DFT (LDA) predicts that Zr2SnWS6Se2 in Cm (remark: doubtful: it includes the strain energy of another functional's geometry) has a mixing energy relative to ZrSnS₃Se and ZrWS₃Se in the Pm structure of 9.897 meV per atom.